First-principles data

Within HISS, an O vacancy with added 2 H near the interface of amorphous Al2O3 on ZnO(11-20) (0.5 Å into the amorphous Al2O3 from interface 1) (remark: one site in one model; the passivant doesn't stay bonded at the defect; the same calculation in HSE06 missed its lab check) is found to have a transition level above valence band of ZnO (+4/+2) of 1.62 eV.